Within r2SCAN+rVV10, cluster of 5 In atoms on Ru(0001) (lowest flat-lying form) is found to have a closest In···In contact within the cluster of 2.98 Å, a shortest adsorbate–Ru(surface) distance of 2.71 Å, a Σq_Bader over the cluster atoms of 1.24 e, a cluster net spin magnetic moment from Hirshfeld analysis of 0.0 Bohr magnetons and an adhesion energy from a single-point free-cluster reference at the supported geometry (positive if bound) of 11.93 eV.